First-principles data

We ran r2SCAN+rVV10 on PbBi2S4 in R-3m and found that its rigidity modulus is 23 GPa and its elastic modulus (E) is 58 GPa.

When TiMoGa6 in P4/mmm is calculated with r²SCAN, the rigidity modulus is 84 GPa and the elastic modulus (E) is 207 GPa.

When Mg11Fe4O15 in Immm is calculated with r²SCAN, the rigidity modulus is 103 GPa and the elastic modulus (E) is 258 GPa.

When NiTi11O24 in Immm is calculated with r2SCAN+U, the rigidity modulus is 117 GPa and the elastic modulus (E) is 301 GPa.